Calculated properties

Formula, Symmetry, System, Method, Remark, Result
Nb3Au2, No. 139, "Ru atom occupying a Nb lattice site (next to 2 Au and 12 Nb), sublattice concentration 1/15", PET-OMat-S (machine-learned potential), -, substitution energy E_sub 0.36 eV
Zr10CrSb4As, No. 5, "neutral As-on-Sb antisite defect, 32-atom supercell", MGGAC, -, density of states N(E) averaged over approximately E_F ± 0.4 eV 0.775 states/eV per atom
UAuSn, P63/mmc, -, BEEF-vdW, -, net magnetic moment μ 1.02 Bohr magnetons per atom
GaAl5As2Sb4, No. 156, "neutral As monovacancy (site 2 of 2), 48-atom cell, chemical potentials of the pure elements", optB88-vdW, doubtful: it includes the strain energy of another functional's geometry, formation energy E_f 3.62 eV
W3MoS3Se5, Pm, "neutral Se-on-W antisite (next to 2 S and 4 Se), 24-atom cell", optB88-vdW, -, calculated largest energy gap near the Fermi level 0.387 eV; calculated energy gap between occupied and unoccupied states 0.000 eV
La2Pd4As3P, No. 115, -, HSE06, -, density of states N(E) averaged over approximately E_F ± 0.4 eV 0.277 states/eV per atom
Sc2BiSbTe6, No. 6, "nanosheet, 1L nanosheet", HSEsol, -, calculated minimum direct band gap 1.567 eV
Rb2KCoH6, Fm-3m, "Ca substituting for Rb, 1 in 8", HSE06, doubtful: it includes the strain energy of another functional's geometry, substitution energy E_sub 1.03 eV
La8PtAu2, No. 12, "(110)-oriented surface, 15.0 Å thick layer", r2SCAN, -, density of states N(E) averaged over approximately E_F ± 0.2 eV 1.170 states/eV per atom
NbW2Mo8, No. 12, -, SOGGA, -, density of states N(E) averaged over approximately E_F ± 0.4 eV 0.562 states/eV per atom
SrHfV2O8, No. 164, "neutral native vanadium interstitial, 36-atom supercell", PBEsol, -, total spin magnetic moment of the cell 5 Bohr magnetons; largest on-site spin moment 1.824 Bohr magnetons
Ag2In5Sn, Cm, "(010) surface, 4.8 Å film", HSEsol, doubtful: it includes the strain energy of another functional's geometry, E_surf 0.58 J/m^2